Simulation summary

A Br atom (bonded to Zr; accepting 2 H bonds from O; one of 4 alike) of intact adsorbed ZrBr4 on hydroxylated α-Al2O3(0001), with 15.3 bridging OH per nm² (coverage 0.73 per nm²) was studied in HSE06 ΔSCF on r²SCAN+rVV10 geometries (remark: not checked against measurements), where its Br 3d5/2 core-level shift (CLS) from the line of Br bound to Zr in gas-phase ZrBr₄ equals -3.73 eV.

Within RPBE + harmonic transition-state theory on rescaled r²SCAN geometries and vibrations, an extra O atom in amorphous Ta4N (mean over cells, no tunneling) (remark: not checked against measurements; a most stable site has a host atom moved to another place, and a lower one may have been missed; for H in metallic glasses such barriers are mostly above the measured ones; a learned potential made the glass; may be off by several orders of magnitude) is found to have a log₁₀(D/m² s⁻¹) at 25 °C of -37.9, a log₁₀(D/m² s⁻¹) at 100 °C of -31.6 and a log₁₀(D/m² s⁻¹) at 400 °C of -20.5.